First-principles data

## InGaZnO4 (amorphous, low density, 5.53 g/cm³), O atom (bonded to 2 In and 1 Ga; 3.83 Å from the defect) at an O vacancy (charge +2; the missing O was bonded to 2 In, 1 Ga and 1 Zn; nearest metals Ga at 2.0 Å, Zn at 2.0 Å, In at 2.2 Å, In at 2.7 Å and In at 2.8 Å)
HSE06 on r2SCAN geometries results
remark: such values missed their lab check; a learned potential made the glass
nuclear quadrupole coupling constant C_Q of ¹⁷O: 4.60 MHz